compound	symmetry	case	theory	remark	result
pristine (0001) facet of α-phase Al$_2$O$_3$	-	surface Al atom (bonded to 3 O, and to N of the adsorbate; 0.4 Å above the adsorbate-free surface's top heavy atom) beside intact adsorbed SiH3(NiPr2), coverage 0.73 per nm²	r2SCAN+rVV10	at best metastable, as a reacted form is lower	length of the shortest aluminum–oxygen bond 1.72 Å; length of the longest aluminum–oxygen bond 1.73 Å; surface–adsorbate Al–N bond length 2.04 Å
Ca–W pair (neutral atoms, isolated)	-	lowest electronic state found	scalar-relativistic r2SCAN	-	E(next) − E(lowest) for the electron configurations found at R = 1.6 Å 0.69 eV; E(next) − E(lowest) for the electron configurations found at R = 1.8 Å 0.33 eV; E(next) − E(lowest) for the electron configurations found at R = 2 Å 0.25 eV; E(next) − E(lowest) for the electron configurations found at R = 2.2 Å 0.41 eV; E(next) − E(lowest) for the electron configurations found at R = 2.4 Å 0.08 eV; E(next) − E(lowest) for the electron configurations found at R = 2.6 Å 0.51 eV
reaction CoCl$_2$(OH)⁺(g, rearranged) → CoCl(OH)⁺(g) + Cl(g)	-	-	ωB97M-V//ωB97X-D3(BJ)	not checked against measurements; unsure, as CCSD(T) disagrees	D(0 K) 1.66 eV
Si(111), with one H on each top Si atom	-	etch step (*Si)GeH3 + H2O(g) → *SiH + GeH3(OH)(g) (H2O breaking the last Ge-Si back bond), 1.15 nm² cell	HSE06-D3(BJ)//r2SCAN+rVV10	not checked against measurements	adsorption energy E$_{ads}$ before reaction (negative = exothermic) -0.12 eV; E(separated products) − E(separated reactants) 0.58 eV; energy of reaction from infinitely separated reactants to surface-bound products prior to desorption 0.32 eV; desorption energy E$_{des}$ of the volatile product 0.26 eV
Co	#194	freestanding 2.97-nm-thick (0001)-oriented thin film, 15 atomic layers	r2SCAN on rescaled PBEsol geometries	-	highest atom-resolved magnetic moment 1.88 μB; min. on-site moment μ$_{min}$ (negative if antiparallel to μ$_{max}$) 1.79 μB; Σμ_i over all atoms in the 15-atom cell 27.23 μB
gas-phase negative ion formation via e⁻ + ScCl$_2$(SH) → ScCl(SH)⁻ + Cl	-	-	ωB97M-V//ωB97X-D3(BJ)	not checked against measurements	thermochemical threshold at 0 K 3.64 eV
amorphous Si3N4 with 4.3 NH2 and 4.3 NH per nm², carrying the product of N-H* + Ru(C6H6)(chd) → N-Ru(C6H6)(chd·H)*	-	reaction Ru(C6H6)(chd·H)* + H2 → RuH(C6H6)* + chd·H2, 1.16 nm² cell	rev-vdW-DF2//r2SCAN+rVV10	not checked against measurements; its edge-sharing tetrahedra may be unusually reactive; one patch of a glass that a learned potential made; other bonds change too; the precursor's own reaction is doubtful; the slab has a lower form	reaction energy to the adsorbed products, relative to the separated reactants -0.35 eV; ΔE, separated reactants → separated products 1.83 eV; desorption energy E$_{des}$ of the gas-phase product 2.18 eV
tetragonal perovskite BaTiO$_3$	-	Cr in an interstitial position	r2SCAN	the perfect host is probably unstable at 0 K	Bader charge of the Cr atom in charge state +6 2.09 e; Bader charge of the Cr atom in charge state +5 2.00 e; Bader charge of the Cr atom in charge state +4 1.86 e; Bader charge of the Cr atom in charge state +3 1.66 e; Bader charge of the Cr atom in charge state +2 1.37 e
loss of one N atom from adsorbed CH$_3$N to the W(110) surface, leaving CH$_3$* and N*	-	-	rev-vdW-DF2	-	C-N bond length in the transition state (breaking bond) 2.04 Å; modulus of the imaginary harmonic frequency of the transition structure on a rigid slab 628 cm^-1; net Bader charge on the adsorbate in the activated complex -1.19 e; ΔZPE‡ (forward) -0.12 eV
CrB-type HfAl	-	-	r2SCAN + SOC + Boltzmann transport	the same calculation in r2SCAN missed its lab check	a-axis phonon-limited resistivity at 673 K 33.6 μΩ cm; ρ$_b$(673 K), phonon-limited 97.7 μΩ cm; c-axis phonon-limited resistivity at 673 K 84.8 μΩ cm; direction-averaged phonon-limited resistivity at 673 K 57.9 μΩ cm
gas-phase reaction PH2(NiPr2) → PH + HNiPr2	-	-	PBE0-D3(BJ)	not checked against measurements; the products need a change of spin	single-step barrier height in enthalpy at 298 K 206.0 kJ mol⁻¹; entropy of activation at 298 K and 1 bar (one step) -2 J/(mol K)
HF$_2$⁻-mediated Ge–Si bond scission in the SiGe model cluster GeH(GeH$_3$)(SiH$_3$)-SiH$_3$ in water	-	3 further explicit waters, etchant at 1 mol/L, direct path with no adduct	ωB97M-V/C-PCM//B3LYP-D4	this method missed its lab check; the change with temperature is unreliable; ωB97M-V's barriers for Ge and SiGe are far above those from measured etch rates	log10(k$_{Eyring}$/s⁻¹) per bond at 80 °C with 1 mol/L etchant -14.7